ωB97X-V gives the transition state of the gas-phase addition WOCl4 + CH3OH → W(CH3O)(OH)Cl4 (singlet path) a breaking H–O bond length of 1.28 angstrom, a MBO of the breaking H–O bond of 0.36, a W···O separation in the nascent bond of 2.06 angstrom, a MBO(W···O) for the bond being formed of 0.72, a H···O separation in the nascent bond of 1.17 angstrom and a MBO(H···O) for the bond being formed of 0.53.